Calculated properties

With r2SCAN + T-matrix and Boltzmann transport, we obtain for Fe<sub>Ga</sub> in β-gallium oxide in C2/m, monoclinic (octahedral Ga site, charge state +1, 2 unpaired electrons, no free-carrier scattering, 1×10²⁰ cm⁻³, axes b < c < a) (remark: this method missed its lab check on dopants that give free carriers; the defect's scattering is probably a little low; leaves out scattering by the defect's spin or reorientation; the change in the bonds probably reaches beyond the atoms calculated) a lattice thermal conductivity along the a axis at 300 K of 13.7 W/m-K, a κ<sub>L</sub> along b at 300 K of 21.9 W/m-K and a lattice contribution to the thermal conductivity normal to both the a and b axes at 300 K of 17.6 W/m-K.
With optB88-vdW//rev-vdW-DF2, we obtain for the reaction Al(CH3CH(CH2)CH3)2(Cp)* → Al(CH3CH(CH2)CH3)(Cp)* + CH3CH(CH2)CH3* on Al/Cu-terminated η2-CuAl(001) (axes b < c < a) (remark: this method puts whole depositions too far uphill; an adsorbate's ring lies on the surface, and has nearly left its metal) an energy change of the surface reaction, each species adsorbed on its own of -0.11 eV.
Calculations on gaseous CoMe2 (name: dimethylcobalt) with G0W0@ωB97X-D3(BJ)//ωB97X-D3(BJ) (remark: not checked against measurements) yield a binding energy of occupied level 1, counted from the highest, with levels of like energy grouped of 8.8 eV, a binding energy of occupied level 2, counted from the highest, with levels of like energy grouped of 9.2 eV, a binding energy of occupied level 3, counted from the highest, with levels of like energy grouped of 10.0 eV, a binding energy of occupied level 4, counted from the highest, with levels of like energy grouped of 10.4 eV, a binding energy of occupied level 5, counted from the highest, with levels of like energy grouped of 10.4 eV and a binding energy of occupied level 6, counted from the highest, with levels of like energy grouped of 11.0 eV.
Calculations on Mg_Mo point defect in suspended monolayer 2H-MoSe<sub>2</sub> with HSE06 hybrid DFT (remark: such sites, shapes and spins missed their lab check) yield a total spin magnetisation (q = +1) of 1 Bohr magnetons, a nearest-neighbour Mg–Se distance in charge state +1 of 2.63 Å, a Bader charge of Mg for the defect in charge state +1 of 1.65 e, a nearest-neighbour Mg–Se distance in charge state 0 of 2.62 Å, a Bader charge of Mg for the defect in charge state 0 of 1.66 e and a nearest-neighbour Mg–Se distance in charge state -1 of 2.63 Å.
Calculations on the aqueous cleavage of the Si-C bond of Si(OH)F2-CH2SiH3 (a cluster model of SiC or SiCO) by F⁻ with NH4⁺ (3 further explicit waters, etchant at 1 mol/L, its parts already together, associative path) with LC-ωPBE-D3(BJ)/SMD//B3LYP-D4 (remark: this method missed its lab check) yield a reactant-complex free energy at 25 °C, referenced to the free reactants of 16.5 kJ mol⁻¹, a G(TS1) − G(separated reactants) for Si–F formation at 25 °C of 24.0 kJ mol⁻¹, a G(adduct intermediate) − G(separated reactants) at 25 °C of 10.3 kJ mol⁻¹, a free-energy barrier height of TS2 vs. free reactants (Si–O made, Si–C broken, H transferred), 25 °C of 142.6 kJ mol⁻¹ and a relative Gibbs energy of the post-reaction complex (25 °C, separated reactants as zero) of -85.0 kJ mol⁻¹.
Calculations on a surface W atom (bonded to 10 W, and to Cl and Al of the adsorbate; 0.1 Å above the adsorbate-free surface's top heavy atom) beside the adsorbed product of the step AlCl3 → AlCl2* + Cl* on bare (110)-oriented tungsten surface (at a coverage of 0.88/nm²) with RPBE ΔSCF on r2SCAN+rVV10 geometries (remark: its lab check passed, but had no case like this; the product may have lower forms) yield a W 4f7/2 core-level binding energy (CLBE, Fermi-level reference, aligned to one measured peak) of 31.35 eV and a W 4f7/2 binding energy shift relative to the substrate peak of -0.04 eV.
With PBEsol on rescaled r2SCAN geometries, we obtain for the bound F–vacancy pair, with the vacancy on the Ni site, in Ni<sub>2</sub>Al<sub>3</sub> in P-3m1, trigonal (relative to the defect-free crystal, F adjacent to 2 Al, HF as F source and H<sub>2</sub> as by-product, pure Ni as reservoir for the removed Ni) (remark: not checked against measurements) a solution energy without ZPE correction of 1.52 eV and a ZPE-corrected solution energy (ZPE from r2SCAN) of 1.46 eV.
Calculations on the product complex of the vapor-phase ligand redistribution RhH<sub>2</sub>Cl + BH<sub>3</sub> → RhH<sub>3</sub> + BH<sub>2</sub>Cl (multiplicity = 1) with ωB97X-D3(BJ) yield a rhodium–chlorine distance for the bond that the reaction cleaves of 2.59 Å, a MBO of the Rh–Cl bond that breaks in the reaction of 0.28, a boron–hydrogen distance for the bond that the reaction cleaves of 2.05 Å, a MBO of the B–H bond that breaks in the reaction of 0.12, a Rh-H bond distance (bond that forms during the reaction) of 1.51 Å and a Rh-H MBO (bond formed on reaction) of 0.83.
Calculations on the (B<sub>Si</sub> + C<sub>Si</sub>) complex in beta-silicon nitride in P6<sub>3</sub>/m, hexagonal (net spin moment: 2 μB for charge +1, 1 μB for charge 0, metastable defect configuration for charge 0) with HSE06 hybrid DFT (remark: such values missed their lab check) yield an emission linewidth at 0 K for electron capture by the +1 charge state of 0.67 eV.
Calculations on the gas-phase silylation Ir(acac)(cod) + SiH2Cl2 → Ir(SiHCl2)(cod) + Hacac (Hacac: acetylacetone (enol), acac: acetylacetonate, cod: 1,5-cyclooctadiene) with transition-state theory with Eckart tunneling on PW6B95-D3(BJ)//ωB97X-D3(BJ) (remark: not checked against measurements) yield a log₁₀ of the rate coefficient in cm³ molecule⁻¹ s⁻¹ at 100 °C in the high-pressure limit of -21.1, a log₁₀ of the rate coefficient in cm³ molecule⁻¹ s⁻¹ at 200 °C in the high-pressure limit of -19.6, a log₁₀ of the rate coefficient in cm³ molecule⁻¹ s⁻¹ at 300 °C in the high-pressure limit of -18.8 and a log₁₀ of the rate coefficient in cm³ molecule⁻¹ s⁻¹ at 400 °C in the high-pressure limit of -18.2.
With r2SCAN on an unrelaxed geometry taken from a crystal, we obtain for gaseous FeNi2(acac)3(hfac)4 (from the crystal with space group P21, 2 formula units per primitive cell, an ordered model of a disordered crystal) a S = 7/2 state energy relative to S = 9/2 of 81 kJ mol⁻¹, a S = 5/2 state energy relative to S = 9/2 of 83 kJ mol⁻¹, an energy of the broken-symmetry S = 3/2 state relative to the S = 9/2 state of 84.0 kJ/mol, an energy of the broken-symmetry S = 1/2 state relative to the S = 9/2 state of 161.0 kJ/mol and a S = 11/2 state energy relative to S = 9/2 of 243 kJ mol⁻¹.
With HISS, we obtain for Sb on Si's site near the interface of SiO2 on the polar faces of 4H-SiC (1.3 Å into the 4H-SiC from interface 2, the C face, (000-1), of 4H-SiC against SiO2, at a site bonded to 4 C, Fermi level at the VBM of 4H-SiC, against rhombohedral Sb and Si) (remark: one site in one model; not checked against measurements) a formation energy of the defect with charge q = +1 of 1.67 eV and a formation energy of the defect with charge q = 0 of 5.79 eV.
Calculations on the (Al<sub>Hf</sub> + Sn<sub>Hf</sub>) complex in m-hafnium oxide (charge 0, spin 1/2, about C1 symmetry, nucleus: Hf with 7 O at 2.03 to 2.28 Å, 2.28 Å from the atom with the most spin) with r2SCAN on HSE06 geometries (remark: a lower, rearranged state exists; the isotropic part lacks core polarization) yield a Hf-177 isotropic HFCC of -15.5 MHz and a ¹⁷⁷Hf anisotropic hyperfine parameter b (A∥ = a + 2b) of -0.76 MHz.
With r2SCAN+rVV10//rev-vdW-DF2, we obtain for CH<sub>3</sub>OH adsorbed on (CH<sub>3</sub>)<sub>3</sub>CN-precovered Mo(110) with 2.9 (CH<sub>3</sub>)<sub>3</sub>CN per nm² (periodic surface cell of 1.75 square nanometres) (remark: the same calculation in rev-vdW-DF2 missed its lab check on clean surfaces; the clean surface's cell may differ in width) an adsorption energy difference from the bare surface (positive if weaker) of 0.39 eV.
Calculations on the (Mg<sub>Al</sub> + O<sub>N</sub>) complex in wurtzite aluminum nitride in P6<sub>3</sub>mc, hexagonal (charge +1, spin 1/2, about Cs symmetry, nucleus: N with 4 Al at 1.89 to 1.90 Å, 2.92 Å from the atom with the most spin, mean of 2 alike) with HSE06 hybrid DFT yield a ¹⁴N principal hyperfine coupling constant (smallest in magnitude) of -1.05 MHz, a ¹⁴N HFC principal value A<sub>ii</sub> (second largest in magnitude) of -1.08 MHz, an A(¹⁴N) principal value (largest in magnitude) of 8.89 MHz and a core contribution to A<sub>iso</sub>(¹⁴N) of -3.21 MHz.
With rev-vdW-DF2, we obtain for an ordered monolayer of the thiol C6HF5S (R-SH → RS* + H*, R = pentafluorophenyl, H* on a surface anion) on bare anatase TiO<sub>2</sub>(101) slab (coverage 3.45 molecules nm⁻², 2 per surface cell) (remark: this kind of calculation missed its lab check) a film thickness from the topmost atom of the uncoated substrate to the topmost atom of the monolayer, ignoring hydrogen of 6.0 Å.
With HSE06 hybrid DFT, we obtain for the (Cl<sub>O</sub> + Ta<sub>Zr</sub>) complex in monoclinic zirconia (charge -1, spin 1/2, on the O site with 3 Zr at a mean 2.09 Å, about C1 symmetry, nucleus: Zr with 7 O at 2.07 to 2.30 Å, 3.39 Å from the atom with the most spin) (remark: hardly checked against measurements for such a metal; this charge is never the stable one; the isotropic part lacks core polarization) a ⁹¹Zr anisotropic hyperfine coupling constant b (A∥ = a + 2b) of 0.58 MHz.
With HISS, we obtain for an intact Si-N bond near the Si<sub>3</sub>N<sub>4</sub>/Si interface on the (001) face (1.8 Å into the amorphous Si3N4 from interface 1, total charge 0, reaction: among the atoms of Si-N + H2, a step that breaks H-H and forms Si-H, Si-H and N-H) (remark: one path at one site in one model; a more direct path may be much lower; not checked against measurements) an E<sub>TS</sub> relative to neutral site + H<sub>2</sub>(g) of 1.98 eV.
Calculations on CH<sub>3</sub> adsorbed on Si-terminated NiSi<sub>2</sub>(111) precovered with 15.6 Ni per nm² (periodic surface cell of 1.15 square nanometres) with rev-vdW-DF2 yield a nearest surface Ni distance from adsorbate C of 1.95 Å and a carbon–hydrogen bond length in the adsorbate of 1.10 Å.
With r2SCAN+rVV10//rev-vdW-DF2, we obtain for the reaction Al(CH3CH(CH2)CH3)2* + Ni(tmeda)Cl2* → Al(CH3CH(CH2)CH3)2Cl* + Ni(tmeda)Cl* on Al-terminated NiAl(100) (tmeda: tetramethylethylenediamine) (remark: the same calculation in rev-vdW-DF2 missed its lab check; the saddle has no imaginary mode on a rigid slab; the barrier may be far too high, as the path may not begin at the reactant's lowest pose) an activation energy E<sub>a</sub> (reference: reactants adsorbed separately) of 1.20 eV.
Calculations on the gas-phase formation of Al(CH<sub>3</sub>S)(CH<sub>3</sub>)<sub>2</sub> and H<sub>2</sub> from AlH(CH<sub>3</sub>)<sub>2</sub> and CH<sub>3</sub>SH by protonolysis with r2SCAN-D4//ωB97X-D3(BJ) (remark: the same calculation in ωB97M-V missed its lab check on activation energies) yield a 298 K activation enthalpy for the singlet channel measured from the separated-reactant asymptote of -34.3 kJ mol⁻¹.
Calculations on N,Cl-codoped polar orthorhombic ZrO<sub>2</sub> (Pca2_1) with N on 1.56% and Cl on 1.56% of the anion sites (polar–spacer layer exchange pathway, uniform ferroelectric switching in a Zr<sub>32</sub>O<sub>62</sub>NCl supercell at zero stress) with HSE06 on r2SCAN+rVV10 geometries (remark: the band's highest image may be no saddle; another path to the same state is lower) yield a theoretical band gap (at the transition state) of 5.34 eV.
With rev-vdW-DF2, we obtain for Sb<sub>2</sub>Te<sub>3</sub> (antimony telluride) in R-3m, rhombohedral (tetradymite structure, shear system (0001)[1-100], all other stresses relaxed to zero) (remark: not checked against measurements) an engineering shear strain γ<sub>m</sub> corresponding to the stress maximum of 5.2 %.
Calculations on CHCHCCH(O)CH<sub>2</sub>CH<sub>2</sub>CCH* dissociation to CHCHCCH(O)CH<sub>2</sub>CH<sub>2</sub>CC* + H* at the (100) surface of rhodium with r2SCAN+rVV10//rev-vdW-DF2 (remark: not checked against measurements) yield an energy change of the surface reaction, each species adsorbed on its own of -0.13 eV.